Calculated properties

normal-density amorphous SiO2 generated by bond switching, reaction Si-O + H2 → Si-H + H-O of one molecule with one Si-O bond, at one 1.62 Å bond picked as typical, with the attacked Si bonded to 4 O, and the leaving O to 2 Si at an angle of 127° to the bond
functional: rev-vdW-DF2 on r²SCAN+rVV10 geometries
remark: the same calculation in r2SCAN+rVV10 missed its lab check on reaction energies; the glass is a bond-switching model
product-state energy with the free molecule plus empty glass as the zero of energy (negative = more stable): 1.63 eV

Zn-alloyed SrHfO3 perovskite with 1 Zn on the Sr sublattice per 8 formula units, stress-free, space group Pm
functional: r²SCAN+rVV10
remark: not checked against measurements
greatest distance of any O atom from its ideal site: 0.80 angstrom

wurtzite GaN in P63mc, point defect Ni_i, neutral, 1e20 defects/cm³, averaged over directions
functional: PBEsol (partly with r²SCAN force constants) + T-matrix and Boltzmann transport
remark: the same calculation in r2SCAN missed its lab check; rough, as an atom is too loosely held to be harmonic
lattice thermal conductivity (T = 300 K, boundary mean free path Λ_b = 20 nm): 15.4 W m-1 K-1
lattice thermal conductivity (T = 300 K, boundary mean free path Λ_b = 100 nm): 31.6 W m-1 K-1
lattice thermal conductivity (T = 300 K, boundary mean free path Λ_b = 1000 nm): 51.7 W m-1 K-1

Ga-Zn-O in the amorphous phase (Ga:Zn at. ratio 1:1), O atom (bonded to 2 Ga and 1 Zn; 3.28 Å from the defect) at an O vacancy holding one H (charge -1; as H on metal; the missing O was bonded to 2 Ga and 2 Zn; nearest metals Ga at 1.7 Å, Zn at 2.1 Å, Ga at 2.3 Å, Zn at 2.4 Å and Zn at 2.8 Å)
functional: r2SCAN
remark: not checked against measurements; a learned potential made the glass; it may ionize in a larger cell; metals trap two of the electrons; without the cell's charged background, about 0.2 eV higher per unit of positive charge; with the core hole its sign may differ
initial-state O 1s core-level binding energy shift relative to the O average in the defect-free film: -0.28 eV
ΔE_B(O 1s, initial state) with respect to the same site in the defect-free cell: 0.00 eV

cubic C in Fd-3m, lithium interstitial at the 30° Shockley partial, Burgers vector 1/6⟨112⟩, line along ⟨110⟩, glide plane (111), core structure: glide set, with its core atoms paired along the line, one defect per 10.1 Å of line
functional: HSE06 on r²SCAN geometries
remark: the same calculation in r2SCAN missed its lab check in Si
defect–dislocation interaction energy at defect charge q = +1, with attraction counted as positive: 2.78 eV

hexagonal La2O3, H_i–Al_La, charge -1, Cs symmetry, local vibrational mode: the highest of 7
functional: HSE06 at r²SCAN's lattice
vibrational wavenumber in the harmonic approximation using a cell with 70 sites and a single k point: 1073 cm^-1

a-InGaZnO (In:Ga:Zn = 5:1:6), Zn atom (bonded to 5 O; 3.63 Å from the defect) at an O vacancy holding one H (charge -1; as H on metal; the missing O was bonded to 1 In, 1 Ga and 2 Zn; nearest metals Ga at 1.5 Å, Zn at 1.9 Å, In at 2.0 Å, Zn at 2.7 Å and Zn at 2.8 Å)
functional: LAK on r²SCAN geometries
remark: such values missed their lab check; a learned potential made the glass; it may ionize in a larger cell; metals trap two of the electrons, and in HSE06 such forms are almost never as stable as charge +1; the sign means little, as η is near 1
QCC C_Q for Zn-67: 8.4 MHz

(10-14)-oriented MnCl2 surface, reaction Mn* + Cl* + C2H6(g) → Mn(C2H5)* + HCl(g) at a top Mn atom (originally bonded to 5 Cl), 1.58 nm² cell
functional: HSE06-D3(BJ)//r²SCAN+rVV10
remark: not checked against measurements
reaction energy of the ligand's uptake: 2.71 eV

anatase (TiO2), point defect Pd_Ti
functional: DD-RSH-CAM
remark: less sure for a partly filled d or f shell; a charge may not be stable
(2+/+) CTL above the VBM: 1.40 eV
(2+/+) CTL below the CBM: 3.26 eV
(+/0) CTL above the VBM: 1.42 eV
(+/0) CTL below the CBM: 3.24 eV
(-/2-) CTL above the VBM: 3.69 eV
(-/2-) CTL below the CBM: 0.97 eV

tetragonal SrTiO3, point defect Vac_Ti, net spin 1 μB at charge -1 and 0 μB at charge -2, in a metastable form at charge -1
functional: DD-r²SCAN
remark: one charge is never the lowest (negative U); depends on the cell's size; may include a distortion of the host itself; such values missed their lab check
vertical luminescence energy for conduction-band electron capture, initial defect charge -1: 1.30 eV
Franck-Condon photoionization energy for hole release from charge -1: 2.45 eV

m-ZrO2, F_i–Y_Zr, in its lowest form at each charge
functional: r2SCAN
remark: not checked against measurements
Ω_rel for q = -2 with E_F at the valence-band maximum: 10.9 Å³
trace of the relaxation volume tensor for q = -2, E_F at the CBM: 10.7 Å³
linear strain dependence of the formation energy under in-plane biaxial tension on (001), defect charge -2, Fermi level pinned at the valence band edge: -113 meV/%
slope of defect formation energy vs. tensile strain, uniaxial stress along [100], charge -2, Fermi level at the valence band edge: -80 meV/%

zincblende GaAs in F-43m, Te_As–Be_Ga, charge 0, atom: Te with 1 Be at 2.51 Å and 3 Ga at 2.67 Å, part of the defect
functional: HSE06 ΔSCF on r²SCAN geometries
remark: such values missed their lab check, which had only other elements; one k-point can split like atoms by about 0.3 eV
Te 3d XPS chemical shift vs. Te on the As site (q = +1): -0.35 eV

amorphous InGaZnO4 with no adsorbates, band of the antisymmetric Zn-O stretch of O bonded to Al and two Zn (one mode per cell) at the reacting site after the step AlMe2* → AlMe* + Me* (earlier: AlMe3 monomer dissociates at its bond to Me), 1.2 nm² cell
functional: PBEsol
remark: not checked against measurements; one small patch, and a learned potential made the glass; the product may have lower forms
IR intensity per cell from the dynamic dipole normal to the surface: 1.7 km/mol

a-InGaZnO (In:Ga:Zn = 1:4:1), In atom (neighbours O at 2.04, 2.06, 2.17, 2.22 and 2.57 Å; nearest metal Ga at 3.23 Å; 4.25 Å from the defect) at an O vacancy holding one H (charge 0; as H on metal; the missing O was bonded to 1 In, 1 Ga and 1 Zn; nearest metals In at 1.9 Å, Ga at 1.9 Å, Zn at 2.3 Å, Ga at 3.5 Å and Ga at 3.7 Å)
functional: r2SCAN
remark: a learned potential made the glass; it may ionize in a larger cell; this form is never the stable one in HSE06
local s spin magnetization inside the PAW sphere: 0.029 electrons
p contribution to the atom's net spin in its projector augmented-wave (PAW) sphere: 0.003 electrons
d-projected spin population within the atomic PAW sphere: 0.000 electrons

a-InGaZnO (In:Ga:Zn = 1:1:2), In atom (bonded to 6 O; 3.28 Å from the defect) at interstitial H (charge +1; as a hydroxyl; nearest metals Zn at 2.4 Å, In at 2.6 Å, In at 2.7 Å, Zn at 2.9 Å and Zn at 3.0 Å)
functional: HSE06 on r²SCAN geometries
remark: such values missed their lab check, which had only other elements; a learned potential made the glass
¹¹⁵In NMR quadrupolar coupling parameter C_Q: -175 MHz

In-Zn-O in the amorphous phase (In:Zn at. ratio 1:2), O atom (bonded to 1 In and 3 Zn; 3.67 Å from the defect) at interstitial H (charge +1; as a hydroxyl; nearest metals Zn at 2.4 Å, Zn at 2.5 Å, Zn at 2.5 Å, In at 2.6 Å and Zn at 2.6 Å)
functional: r2SCAN
remark: not checked against measurements; a learned potential made the glass; without the cell's charged background, about 0.2 eV higher per unit of positive charge; with the core hole its sign may differ
initial-state O 1s core-level binding energy shift relative to the O average in the defect-free film: -0.10 eV
ΔE_B(O 1s, initial state) with respect to the same site in the defect-free cell: 0.12 eV

tetragonal CuAu in P4/mmm, cleavage along the (001) plane, L10 structure, cut between atomic planes 1.79 Å apart, with Cu outermost on one side and Au on the other
functional: r2SCAN
remark: not checked against measurements
relaxed W_sep (1×1 cell, total for the two surfaces): 2.81 J m-2
unrelaxed cleavage energy (total for both faces): 2.86 J m-2
maximum traction under rigid separation: 19.0 GPa
critical opening δ_c at peak cohesive stress: 0.6 angstrom
rigid decohesion energy per bond crossing the cleavage plane: 0.36 eV

the aqueous cleavage of the Ge-Si bond of Ge(OH)F2-SiH3 (a cluster model of SiGe) by HF2⁻, 3 further explicit waters, etchant at 1 mol/L, an alternative to the lowest path found, associative path
functional: ωB97M-V/C-PCM//B3LYP-D4
remark: this method missed its lab check; rough, as a constrained structure stands in for a saddle; ωB97M-V's barriers for Ge and SiGe are far above those from measured etch rates
ΔG‡ at 25 °C (maximum rise in G from the reactants or any prior minimum): 166.7 kJ mol⁻¹

Ru in P63/mmc, cleavage through a sheet of Cu on Ru sites in the (0001) plane, 15.79 Cu per nm² or 1 per primitive cell of the plane, neutral cell, cut between atomic planes 2.13 Å apart
functional: r2SCAN
traction at a rigid opening displacement of 0.25 Å: 20.9 GPa
traction at a rigid opening displacement of 0.45 Å: 26.0 GPa
traction at a rigid opening displacement of 0.53 Å: 26.3 GPa
traction at a rigid opening displacement of 0.65 Å: 25.7 GPa
traction at a rigid opening displacement of 0.9 Å: 22.2 GPa
traction at a rigid opening displacement of 1.4 Å: 13.5 GPa

cubic InAl3P4 in P-43m, point defect Ar_i, an ordered alloy
functional: r²SCAN with HSE06 band edges
remark: the carriers may be the host's own; a lower state may be missing; the host's gap may be too narrow
(2+/0) CTL above the VBM: 0.76 eV
(2+/0) CTL below the CBM: 1.64 eV

2×1-reconstructed Si(100) slab with both atoms of every dimer singly F-terminated, Sn atom (bonded to 4 N) of intact adsorbed Sn(NMe2)4, coverage 0.85 per nm²
functional: r²SCAN ΔSCF on r²SCAN+rVV10 geometries
remark: not checked against measurements; at best metastable, as a reacted form is lower
initial-state part of the Sn 3d5/2 shift (relative to Sn bonded to 4 N in gaseous Sn(NMe2)4): 2.51 eV

(10-13) twin GB in TaN (WC prototype)
functional: PBEsol + SOC + Landauer transport
remark: the same calculation in r2SCAN missed its lab check on pure metals' clean boundaries; sensitive to the cell, as the crystal has few channels; may not be converged
resistance–area product (RA): 187 fΩ m²
⟨R⟩, average electron reflection probability: 73.5 %
specific Landauer conductance (per unit area): 0.003936 ×10¹⁵ S/m²

sixth transition state in the aqueous cleavage of the Si-N bond of Si(NHSiH3)(NH2)2-NHSiH3 (a cluster model of silicon nitride) by H2F3⁻, 3 further explicit waters, etchant at 1 mol/L, associative path; at this point: Si-N breaks
functional: B3LYP-D4/C-PCM
internuclear distance of the scissile Si–N bond to the leaving group: 2.515 angstrom
imaginary-mode frequency ν_i (magnitude): 122 cm^-1

vacuum-separated Hf0.5Zr0.5O2 (001) slab containing 6 cation planes and constructed from the non-centrosymmetric orthorhombic structure (space group Pca2_1), polar axis c, Hf and Zr in alternate planes, 1×2 cell, with 2 × (OH⁻ added on the positive face and H⁺ added on the negative face), doped with 2 Dy for Hf and 1 O vacancy per 53 Å² cell, dopants in the outermost cation layer at the polarization's negative face
functional: r²SCAN+rVV10
remark: not checked against measurements; includes a lasting rearrangement of the host; sensitive to the arrangement of H; the k-mesh can miss a band edge; 4f levels left out
ionisation energy E_I on the P+ side: 6.75 eV
ionization energy of the negative polar surface: 6.55 eV
depth of the conduction band minimum below the vacuum level of the positive polar face: 2.66 eV
electron affinity (EA) on the face with negative polarisation charge: 2.46 eV
calculated bandgap (counting any surface states): 4.09 eV